Simulation summary

PBEsol on r2SCAN+rVV10 geometries run on La dopant on the Hf site at the 180° (010) domain wall in orthorhombic Pca2_1 Hf0.5Zr0.5O2, with the tetragonal pattern kept and the polar layers in register, cations ordered in planes that alternate along c, at -2% biaxial strain across the polar axis, charge -1, defect at (0, 0, 0) of the non-polar parent's cell, one defect per 53 Å² of wall (remark: not checked against measurements; the periodic cell distorts the wall's potential step; uncorrected for its images' field, which can attract the wall) finished: size of its energy difference between the two domains = 0.022 eV
PBEsol on r2SCAN+rVV10 geometries run on Sr substituting for Al at the 180° domain wall on (11-20) in wurtzite AlN, the armchair inversion boundary, charge -1, one defect per 107 Å² of wall (remark: not checked against measurements; uncorrected for its images' field, which can attract the wall) finished: size of its energy difference between the two domains = 0.000 eV
PBEsol on r2SCAN+rVV10 geometries run on Y_Zr–V_O pair at the 180° (100) DW in polar o-phase ZrO2 (Pca2_1), with the tetragonal pattern reversed and the polar layers in register, charge +1, defect at (0, 0, 0) and (0.25, -0.25, -0.25) of the non-polar parent's cell, 3-fold O site, one defect per 51 Å² of wall (remark: not checked against measurements; uncorrected for its images' field, which can attract the wall) finished: size of its energy difference between the two domains = 0.096 eV
r2SCAN on r2SCAN+rVV10 geometries run on Sr in place of Hf paired with a vacancy of O at the 180° domain wall on (010) in polar orthorhombic (Pca21) HfO2, with the tetragonal pattern kept and the polar layers in register, charge 0, defect at (0, 0, 0) and (0.25, -0.25, 0.25) of the non-polar parent's cell, 3-fold O site, one defect per 53 Å² of wall (remark: not checked against measurements; the defect partly reverses its neighbours; the defect changes its form as the wall passes) finished: size of its energy difference between the two domains = 0.929 eV
r2SCAN on r2SCAN+rVV10 geometries run on W dopant on the Hf site at the 180° (010) domain wall in orthorhombic Pca2_1 Hf0.5Zr0.5O2, with the tetragonal pattern kept and the polar layers in register, cations ordered in planes that alternate along c, charge +2, defect at (0, 0, 0) of the non-polar parent's cell, one defect per 53 Å² of wall (remark: not checked against measurements; uncorrected for its images' field, which can attract the wall) finished: size of its energy difference between the two domains = 0.000 eV
r2SCAN+rVV10 run on Hf dopant on the Zr site at the 180° (100) domain wall in orthorhombic Pca2_1 ZrO2, with the tetragonal pattern kept and the polar layers in register, charge 0, defect at (0, 0, 0) of the non-polar parent's cell, one defect per 51 Å² of wall (remark: not checked against measurements) finished: size of its energy difference between the two domains = 0.000 eV
HSE06 on r2SCAN+rVV10 geometries run on As in place of N at the 180° domain wall on (21-30) in wurtzite AlN, an IDB* with a kink every 2½ cells, whose step moves those kinks, charge 0, one defect per 82 Å² of wall (remark: not checked against measurements) finished: size of its energy difference between the two domains = 0.000 eV
PBEsol on r2SCAN+rVV10 geometries run on Al_Hf–V_O pair at the 180° (100) DW in polar o-phase HfO2 (Pca2_1), with the tetragonal pattern reversed and the polar layers in register, charge +1, defect at (0, 0, 0) and (-0.25, -0.25, 0.25) of the non-polar parent's cell, 3-fold O site, one defect per 51 Å² of wall (remark: not checked against measurements; uncorrected for its images' field, which can attract the wall) finished: size of its energy difference between the two domains = 0.003 eV
r2SCAN+rVV10 run on Al dopant on the Hf site at the 180° (100) domain wall in orthorhombic Pca2_1 Hf0.5Zr0.5O2, with the tetragonal pattern reversed and the polar layers in register, cations ordered in planes that alternate along c, charge -1, defect at (0, 0, 0) of the non-polar parent's cell, one defect per 51 Å² of wall (remark: not checked against measurements; uncorrected for its images' field, which can attract the wall) finished: size of its energy difference between the two domains = 0.000 eV
LDA on r2SCAN+rVV10 geometries run on proton bonded to O at the 180° domain wall on (100) in polar orthorhombic (Pca2₁) HfO2, with the tetragonal pattern kept and the polar layers in register, charge +1, defect at (0.25, 0.75, 0.25) of the non-polar parent's cell, 3-fold O site, one defect per 51 Å² of wall (remark: not checked against measurements; uncorrected for its images' field, which can attract the wall) finished: size of its energy difference between the two domains = 0.004 eV
PBEsol on r2SCAN+rVV10 geometries run on a vacancy of O at the 180° domain wall on (100) in polar orthorhombic (Pca21) Hf0.5Zr0.5O2, with the tetragonal pattern reversed and the polar layers in register, cations ordered in planes that alternate along c, charge +2, defect at (0.25, 0.25, 0.25) of the non-polar parent's cell, 4-fold O site, one defect per 51 Å² of wall (remark: not checked against measurements; uncorrected for its images' field, which can attract the wall) finished: size of its energy difference between the two domains = 0.073 eV
r2SCAN on r2SCAN+rVV10 geometries run on N in place of O at the 180° domain wall on (100) in polar orthorhombic (Pca21) HfO2, with the tetragonal pattern kept and the polar layers in register, charge -1, defect at (0.25, 0.25, 0.25) of the non-polar parent's cell, 4-fold O site, one defect per 51 Å² of wall (remark: not checked against measurements; uncorrected for its images' field, which can attract the wall) finished: size of its energy difference between the two domains = 0.006 eV
LDA on r2SCAN+rVV10 geometries run on Y_Hf–V_O pair at the 180° (010) DW in polar o-phase Hf0.5Zr0.5O2 (Pca2_1), with the tetragonal pattern reversed and the polar layers in register, which is locally Pbca, cations ordered in planes that alternate along c, charge +1, defect at (0, 0, 0) and (-0.25, -0.25, 0.25) of the non-polar parent's cell, 3-fold O site, one defect per 53 Å² of wall (remark: not checked against measurements; uncorrected for its images' field, which can attract the wall; the defect changes its form as the wall passes) finished: size of its energy difference between the two domains = 0.001 eV
r2SCAN+rVV10 run on Si dopant on the Hf site at the 180° (010) domain wall in orthorhombic Pca2_1 Hf0.5Zr0.5O2, with the tetragonal pattern kept and the polar layers in register, cations ordered in planes that alternate along c, at +1% biaxial strain across the polar axis, charge 0, defect at (0, 0, 0) of the non-polar parent's cell, one defect per 53 Å² of wall (remark: not checked against measurements; the defect partly reverses its neighbours) finished: size of its energy difference between the two domains = 0.000 eV
r2SCAN on r2SCAN+rVV10 geometries run on La substituting for Al at the 180° domain wall on (11-20) in wurtzite AlN, the armchair inversion boundary, charge 0, one defect per 107 Å² of wall (remark: not checked against measurements) finished: size of its energy difference between the two domains = 0.000 eV
r2SCAN on r2SCAN+rVV10 geometries run on Ba substituting for Al at the 180° domain wall on (10-10) in wurtzite AlN, the zigzag inversion boundary IDB*, charge -1, one defect per 93 Å² of wall (remark: not checked against measurements; uncorrected for its images' field, which can attract the wall) finished: size of its energy difference between the two domains = 0.000 eV
r2SCAN+rVV10 run on La_Hf–V_O pair at the 180° (010) DW in polar o-phase HfO2 (Pca2_1), with the tetragonal pattern reversed and the polar layers in register, which is locally Pbca, charge +1, defect at (0, 0, 0) and (0.25, -0.25, 0.25) of the non-polar parent's cell, 3-fold O site, one defect per 53 Å² of wall (remark: not checked against measurements; the defect's form is only metastable; uncorrected for its images' field, which can attract the wall) finished: size of its energy difference between the two domains = 0.314 eV
r2SCAN on r2SCAN+rVV10 geometries run on Ta dopant on the Hf site at the 180° (100) domain wall in orthorhombic Pca2_1 HfO2, with the tetragonal pattern kept and the polar layers in register, charge +1, defect at (0, 0, 0) of the non-polar parent's cell, one defect per 51 Å² of wall (remark: not checked against measurements; uncorrected for its images' field, which can attract the wall) finished: size of its energy difference between the two domains = 0.004 eV
HSE06 on r2SCAN+rVV10 geometries run on Sc in place of Zr at the 180° domain wall on (010) in polar orthorhombic (Pca21) ZrO2, with the tetragonal pattern kept and the polar layers in register, charge -1, defect at (0, 0, 0) of the non-polar parent's cell, one defect per 54 Å² of wall (remark: not checked against measurements; uncorrected for its images' field, which can attract the wall) finished: size of its energy difference between the two domains = 0.001 eV
LDA on r2SCAN+rVV10 geometries run on Y dopant on the Hf site at the 180° (100) domain wall in orthorhombic Pca2_1 HfO2, with the tetragonal pattern kept and the polar layers in register, charge -1, defect at (0.5, 0, 0.5) of the non-polar parent's cell, one defect per 51 Å² of wall (remark: not checked against measurements; uncorrected for its images' field, which can attract the wall) finished: size of its energy difference between the two domains = 0.002 eV
r2SCAN+rVV10 run on Ti dopant on the Hf site at the 180° (100) domain wall in orthorhombic Pca2_1 HfO2, with the tetragonal pattern kept and the polar layers in register, charge 0, defect at (0, 0, 0) of the non-polar parent's cell, one defect per 51 Å² of wall (remark: not checked against measurements) finished: size of its energy difference between the two domains = 0.001 eV
r2SCAN+rVV10 run on N replacing a host O atom at the head-to-tail 90° domain wall lying in the (011) plane of orthorhombic Hf0.5Zr0.5O2 (Pca2_1, No. 29), a twin that exchanges b and c, by the operation (a,c,b), cations ordered in planes that alternate along a, charge -1, defect at (0.25, 0.75, 0.75) of the non-polar parent's cell, 3-fold O site, one defect per 75 Å² of wall (remark: not checked against measurements; the periodic cell distorts the wall's potential step; uncorrected for its images' field, which can attract the wall) finished: size of its energy difference between the two domains = 0.000 eV
r2SCAN on r2SCAN+rVV10 geometries run on Ge dopant on the Zr site at the 180° (010) domain wall in orthorhombic Pca2_1 ZrO2, with the tetragonal pattern kept and the polar layers in register, charge 0, defect at (0, 0, 0) of the non-polar parent's cell, one defect per 54 Å² of wall (remark: not checked against measurements) finished: size of its energy difference between the two domains = 0.000 eV
HSE06 on r2SCAN+rVV10 geometries run on N dopant on the O site at the 180° (100) domain wall in orthorhombic Pca2_1 ZrO2, with the tetragonal pattern reversed and the polar layers in register, charge -1, defect at (0.25, 0.75, 0.25) of the non-polar parent's cell, 3-fold O site, one defect per 51 Å² of wall (remark: not checked against measurements; uncorrected for its images' field, which can attract the wall) finished: size of its energy difference between the two domains = 0.000 eV
PBEsol on r2SCAN+rVV10 geometries run on Sr in place of Zr at the 180° domain wall on (010) in polar orthorhombic (Pca21) ZrO2, with the tetragonal pattern kept and the polar layers in register, charge -2, defect at (0, 0, 0) of the non-polar parent's cell, one defect per 54 Å² of wall (remark: not checked against measurements; the periodic cell distorts the wall's potential step; uncorrected for its images' field, which can attract the wall) finished: size of its energy difference between the two domains = 0.000 eV
r2SCAN on r2SCAN+rVV10 geometries run on Gd replacing a host Hf atom at the head-to-tail 90° domain wall lying in the (011) plane of orthorhombic HfO2 (Pca2_1, No. 29), a twin that exchanges b and c, by the operation (a,c,b), charge -1, defect at (0.5, 0.5, 0) of the non-polar parent's cell, one defect per 74 Å² of wall (remark: not checked against measurements; the two domains differ here, though by symmetry they shouldn't; the periodic cell distorts the wall's potential step; uncorrected for its images' field, which can attract the wall) finished: size of its energy difference between the two domains = 0.034 eV
LDA on r2SCAN+rVV10 geometries run on proton bound to O at the 180° domain wall on (11-20) in R3c LiTaO3, the Y wall, charge +1, defect at (0.25, 0.625, 0.875) of the non-polar parent's rhombohedral cell, one defect per 81 Å² of wall (remark: not checked against measurements; uncorrected for its images' field, which can attract the wall) finished: size of its energy difference between the two domains = 0.003 eV
r2SCAN on r2SCAN+rVV10 geometries run on O-site vacancy at the (100)-plane 180° domain wall in Pca2₁ orthorhombic ZrO2, with the tetragonal pattern reversed and the polar layers in register, charge +2, defect at (0.25, 0.25, 0.25) of the non-polar parent's cell, 4-fold O site, one defect per 51 Å² of wall (remark: not checked against measurements; uncorrected for its images' field, which can attract the wall) finished: size of its energy difference between the two domains = 0.000 eV
LDA on r2SCAN+rVV10 geometries run on Si dopant on the Hf site at the 180° (100) domain wall in orthorhombic Pca2_1 HfO2, with the tetragonal pattern kept and the polar layers in register, charge 0, defect at (0.5, 0, 0.5) of the non-polar parent's cell, one defect per 51 Å² of wall (remark: not checked against measurements) finished: size of its energy difference between the two domains = 0.001 eV
PBEsol on r2SCAN+rVV10 geometries run on O-site vacancy at the (100)-plane 180° domain wall in Pca2₁ orthorhombic HfO2, with the tetragonal pattern reversed and the polar layers in register, charge 0, defect at (0.25, 0.75, 0.25) of the non-polar parent's cell, 3-fold O site, one defect per 51 Å² of wall (remark: not checked against measurements) finished: size of its energy difference between the two domains = 0.000 eV
PBEsol on r2SCAN+rVV10 geometries run on Gd dopant on the Zr site at the 180° (010) domain wall in orthorhombic Pca2_1 ZrO2, with the tetragonal pattern kept and the polar layers in register, charge -1, defect at (0, 0, 0) of the non-polar parent's cell, one defect per 54 Å² of wall (remark: not checked against measurements; uncorrected for its images' field, which can attract the wall) finished: size of its energy difference between the two domains = 0.000 eV
r2SCAN on r2SCAN+rVV10 geometries run on Mg in place of Hf at the 180° domain wall on (010) in polar orthorhombic (Pca21) Hf0.5Zr0.5O2, with the tetragonal pattern kept and the polar layers in register, cations ordered in planes that alternate along c, charge -2, defect at (0, 0, 0) of the non-polar parent's cell, one defect per 53 Å² of wall (remark: not checked against measurements; uncorrected for its images' field, which can attract the wall) finished: size of its energy difference between the two domains = 0.002 eV